Simulation summary

carbon (C) (space group P63/mmc, #194); r2SCAN+rVV10; interband ε2 (3 eV) 5.2; interband ε2 (5 eV) 3.5
Pd3SnTe (space group Pmc21, #26); r²SCAN; interband ε2 (3 eV) 9.5; interband ε2 (5 eV) 7.0
Mg3HfIr4 (space group P4/mmm, #123); r²SCAN; interband ε2 (0.5 eV) 35; interband ε2 (0.75 eV) 22; interband ε2 (1 eV) 14; interband ε2 (1.25 eV) 11; interband ε2 (1.5 eV) 11; interband ε2 (2 eV) 24
LiPd (space group P-6m2, #187); r²SCAN; interband ε2 (0.5 eV) 19; interband ε2 (0.75 eV) 16; interband ε2 (1 eV) 15; interband ε2 (1.25 eV) 12; interband ε2 (1.5 eV) 10; interband ε2 (2 eV) 6.6
AcThPt2 (space group R-3m); r²SCAN; interband ε2 (3 eV) 5.0; interband ε2 (5 eV) 6.3
Hf12In3Al (space group P4/mmm, #123); r²SCAN; interband ε2 (0.5 eV) 58; interband ε2 (0.75 eV) 55; interband ε2 (1 eV) 56; interband ε2 (1.25 eV) 43; interband ε2 (1.5 eV) 31; interband ε2 (2 eV) 23
Ir2FeAl (space group P4/mmm); r²SCAN; interband ε2 (0.5 eV) 8.3; interband ε2 (0.75 eV) 14; interband ε2 (1 eV) 19; interband ε2 (1.25 eV) 20; interband ε2 (1.5 eV) 19; interband ε2 (2 eV) 20
YPtCuAl2 (space group I4mm, #107); r²SCAN; interband ε2 (0.5 eV) 89; interband ε2 (0.75 eV) 53; interband ε2 (1 eV) 36; interband ε2 (1.25 eV) 29; interband ε2 (1.5 eV) 19; interband ε2 (2 eV) 11
Ni2AuAl (space group P4/mmm, #123); r²SCAN; interband ε2 (3 eV) 7.1; interband ε2 (5 eV) 6.4
LaYPd4In2 (space group P-6m2, #187); r²SCAN; interband ε2 (3 eV) 9.2; interband ε2 (5 eV) 7.5
Mg2Ag8In (space group Imm2, #44); r²SCAN; interband ε2 (3 eV) 5.7; interband ε2 (5 eV) 3.2
Ba2MgZn2 (space group C2/c, #15); r²SCAN; interband ε2 (3 eV) 6.7; interband ε2 (5 eV) 3.3